First-principles data

crystal & case & method & remark & result \\
\hline
rock salt Al0.67Sc0.33N with Be on 4.17% of the cation sites and O on 4.17% of the anion sites & stress-free, one quasi-random Al30Sc16Be2N46O2 cell & r2SCAN+rVV10 & - & effective number of nearest neighbors of O 4.4; average bond length of O 2.065 angstrom; effective number of nearest neighbors of N 5.6; average bond length of N 2.075 angstrom \\
Pca2₁ Hf0.5Zr0.5O2 with 6.25% Fe on cation sites, compensated by vacancies on 1.56% of O sites & relaxed lattice parameters and positions (zero stress), one Hf15Zr15Fe2O63 SQS, no configurational averaging & r2SCAN+rVV10 & - & effective number of nearest neighbors of O 3.4; average bond length of O 2.128 angstrom \\
Ba-doped tetragonal (P42/nmc) Hf0.5Zr0.5O2 with Ba on 3.12% of cation sites and compensating vacancies on 1.56% of O sites & polar-phase (001) in-plane lattice, ε∥ = +1%, this phase in its lowest-energy epitaxial orientation, single quasirandom Zr16Hf15BaO63 supercell & r2SCAN+rVV10 & the tetragonal cell is distorted, and is tetragonal only on average & effective number of nearest neighbors of O 3.2; average bond length of O 2.138 angstrom \\
gallium-doped Hf0.5Zr0.5O2, antipolar orthorhombic phase (Pbca), 6.25% of cation sites doped, 1.56% of oxygen sites vacant as compensation & polar-phase (111) in-plane lattice, ε∥ = +2%, this phase in its lowest-energy epitaxial orientation, single quasirandom Hf15Zr15Ga2O63 supercell & r2SCAN+rVV10 & - & effective number of nearest neighbors of O 3.3; average bond length of O 2.135 angstrom \\
Ti-doped antipolar orthorhombic Pbca Hf0.5Zr0.5O2 with 9.38% of the cation sites occupied by Ti & relaxed lattice parameters and positions (zero stress), one Zr15Hf14Ti3O64 SQS, no configurational averaging & r2SCAN+rVV10 & - & effective number of nearest neighbors of O 3.4; average bond length of O 2.125 angstrom \\
Si-doped antipolar orthorhombic Pbca Hf0.5Zr0.5O2 with 6.25% of the cation sites occupied by Si & polar-phase (111) in-plane lattice, ε∥ = -2%, this phase in its lowest-energy epitaxial orientation, single quasirandom Hf15Zr15Si2O64 supercell & r2SCAN+rVV10 & - & effective number of nearest neighbors of O 3.2; average bond length of O 2.088 angstrom \\
tetragonal P42/nmc ZrO2 with Al and Ta substituting 6.25% and 6.25% of the cations, respectively & polar-phase (001) in-plane lattice, ε∥ = 0%, this phase in its lowest-energy epitaxial orientation, single quasirandom Zr28Al2Ta2O64 supercell & r2SCAN+rVV10 & the tetragonal cell is distorted, and is tetragonal only on average & effective number of nearest neighbors of O 3.0; average bond length of O 2.094 angstrom \\
Ca-doped tetragonal (P42/nmc) Hf0.5Zr0.5O2 with Ca on 3.12% of cation sites and compensating vacancies on 1.56% of O sites & polar-phase (111) in-plane lattice, ε∥ = -2%, this phase in its lowest-energy epitaxial orientation, single quasirandom Zr16Hf15CaO63 supercell & r2SCAN+rVV10 & the tetragonal cell is distorted, and is tetragonal only on average & effective number of nearest neighbors of O 3.4; average bond length of O 2.140 angstrom \\
w-Zn0.67Mg0.33O:Sr with Sr at 4.17% of cation sites & relaxed lattice parameters and positions (zero stress), one Zn30Mg16Sr2O48 SQS, no configurational averaging & r2SCAN+rVV10 & - & effective number of nearest neighbors of O 3.9; average bond length of O 1.975 angstrom \\
monoclinic (P21/c) Hf0.5Zr0.5O2 with Sn on 12.5% of the cation sites & stress-free, one quasi-random Hf14Zr14Sn4O64 cell & r2SCAN+rVV10 & - & effective number of nearest neighbors of O 3.4; average bond length of O 2.132 angstrom \\
Ti-doped antipolar orthorhombic Pbca Hf0.5Zr0.5O2 with 6.25% of the cation sites occupied by Ti & polar-phase (111) in-plane lattice, ε∥ = -1%, this phase in its lowest-energy epitaxial orientation, single quasirandom Hf15Zr15Ti2O64 supercell & r2SCAN+rVV10 & - & effective number of nearest neighbors of O 3.4; average bond length of O 2.124 angstrom \\
monoclinic (P21/c) ZrO2 with Sr on 6.25% of the cation sites and Mo on 6.25% of the cation sites & stress-free, one quasi-random Zr28Sr2Mo2O64 cell & r2SCAN+rVV10 & - & effective number of nearest neighbors of O 3.2; average bond length of O 2.126 angstrom \\
antipolar orthorhombic (Pbca) Hf0.5Zr0.5O2 with Si on 6.25% of the cation sites and uncompensated vacancies on 3.12% of the O sites & stress-free, one quasi-random Hf15Zr15Si2O62 cell & r2SCAN+rVV10 & - & effective number of nearest neighbors of O 3.2; average bond length of O 2.098 angstrom \\
Pca2₁ Hf0.5Zr0.5O2 with 18.8% In on cation sites, compensated by vacancies on 4.69% of O sites & relaxed lattice parameters and positions (zero stress), one Hf13Zr13In6O61 SQS, no configurational averaging & r2SCAN+rVV10 & the polar phase is strongly distorted; a more distorted form of the stress-free polar phase is lower & effective number of nearest neighbors of O 3.4; average bond length of O 2.143 angstrom \\
orthorhombic antipolar HfO2 (space group No. 61, Pbca) containing lanthanum on 12.5% and tantalum on 12.5% of its cation sites & relaxed lattice parameters and positions (zero stress), one Hf24La4Ta4O64 SQS, no configurational averaging & r2SCAN+rVV10 & - & effective number of nearest neighbors of O 3.2; average bond length of O 2.135 angstrom \\
magnesium-doped Hf0.5Zr0.5O2, monoclinic P21/c polymorph, 6.25% cation-site substitution, 3.12% of O sites vacant as compensation & polar-phase (001) in-plane lattice, ε∥ = +2%, this phase in its lowest-energy epitaxial orientation, single quasirandom Hf15Zr15Mg2O62 supercell & r2SCAN+rVV10 & - & effective number of nearest neighbors of O 3.4; average bond length of O 2.128 angstrom \\
t-phase (P42/nmc) Hf0.5Zr0.5O2 with Ca dopants on 3.12% of cation sites and both compensating (1.56%) and uncompensated (1.56%) vacancies on the O sublattice & relaxed lattice parameters and positions (zero stress), one Zr16Hf15CaO62 SQS, no configurational averaging & r2SCAN+rVV10 & - & effective number of nearest neighbors of O 3.4; average bond length of O 2.147 angstrom \\
La-doped tetragonal (P42/nmc) Hf0.5Zr0.5O2 with La on 6.25% of cation sites and compensating vacancies on 1.56% of O sites & polar-phase (111) in-plane lattice, ε∥ = -3%, this phase in its lowest-energy epitaxial orientation, single quasirandom Hf15Zr15La2O63 supercell & r2SCAN+rVV10 & the tetragonal cell is distorted, and is tetragonal only on average & effective number of nearest neighbors of O 3.1; average bond length of O 2.131 angstrom \\
monoclinic (P21/c) HfO2 with Al on 3.12% and Sc on 3.12% of cation sites and compensating vacancies on 1.56% of O sites & relaxed lattice parameters and positions (zero stress), one Hf30AlScO63 SQS, no configurational averaging & r2SCAN+rVV10 & - & effective number of nearest neighbors of O 3.4; average bond length of O 2.116 angstrom \\
polar orthorhombic (Pca21) Hf0.5Zr0.5O2 with Ce on 6.25% of the cation sites & clamped to the polar phase's (001) plane at 0% biaxial strain, in its own lowest orientation, one quasi-random Hf15Zr15Ce2O64 cell & r2SCAN+rVV10 & - & effective number of nearest neighbors of O 3.4; average bond length of O 2.145 angstrom \\
Ge-substituted Pca2₁ Hf0.5Zr0.5O2, 6.25% of cation sites & (111) growth plane, +2% biaxial strain, disorder represented by a single quasi-random Hf15Zr15Ge2O64 supercell & r2SCAN+rVV10 & - & effective number of nearest neighbors of O 3.1; average bond length of O 2.112 angstrom \\
tetragonal (P42/nmc) HfO2 with La on 3.12% of the cation sites, Sc on 3.12% of the cation sites and compensating vacancies on 1.56% of the O sites & stress-free, one quasi-random Hf30LaScO63 cell & r2SCAN+rVV10 & the tetragonal cell is distorted, and is tetragonal only on average & effective number of nearest neighbors of O 3.4; average bond length of O 2.139 angstrom \\
Mo-doped antipolar o-Hf0.5Zr0.5O2 (Pbca) with 12.5% Mo and 6.25% compensating vacancies, both as fractions of the cation sites & relaxed lattice parameters and positions (zero stress), one Zr14Hf12Mo4O64 SQS, no configurational averaging & r2SCAN+rVV10 & - & effective number of nearest neighbors of O 3.0; average bond length of O 2.088 angstrom \\
monoclinic (P21/c) Hf0.5Zr0.5O2 with Gd on 18.8% of the cation sites and compensating vacancies on 4.69% of the O sites & stress-free, one quasi-random Hf13Zr13Gd6O61 cell & r2SCAN+rVV10 & - & effective number of nearest neighbors of O 3.3; average bond length of O 2.148 angstrom \\